Simulation summary

Q: What does r²SCAN+rVV10 give for a surface Al atom (bonded to 3 O, and to F of the adsorbate; 0.3 Å above the adsorbate-free surface's top heavy atom) beside intact adsorbed SiF4 on pristine (0001) facet of α-phase Al2O3 (coverage 0.73 per nm²) (remark: partly dissociated, with a bond stretched by over 18%; a bond of the surface opens)?
A: The shortest Al–O bond is 1.71 Å, the maximum Al–O bond length is 1.72 Å and the Al–F bond length to the adsorbate is 1.84 Å.